- cubic CoCa$_{8}$ (space group No. 225): HISS (remark: doubtful) D(E) averaged from about 0.2 eV below to about 0.2 eV above E$_{F}$ 0.570 states/eV per atom
- SrAl2S4 (space group I422): r2SCAN meta-GGA V/N 23.6 A^3/atom
- hexagonal AlVO$_{3}$ (space group No. 194): HSE06 hybrid DFT net magnetization 0.40 μ_B/atom
- tetragonal Ag$_{4}$Au (space group No. 87): r²SCAN+SOC theoretical band gap 0.00 eV
- AsNS2Cl6 (space group Immm), on the lattice of SbNS2Cl6: HSE06+D3 mean nearest-neighbour distance 2.017 Å, avg. NN distance at the As site (6 neighbors) 2.250 Å
- MgCdZnS3 (space group P63mc): MACE-MPA-0 (machine-learned potential) V/N 23.2 A^3/atom
- tetragonal Ni$_{4}$Al$_{3}$ (space group No. 139): GGA-PBEsol E$_{form}$ -0.42 eV per atom
- tetragonal InAuMg$_{2}$S$_{4}$ (space group No. 121), +3% biaxial strain parallel to (001), zero out-of-plane strain: GGA-PBEsol E$_{strained}$ − E$_{unstrained}$ 16.45 meV/atom, mean in-plane stress (negative in compression) 3.653 GPa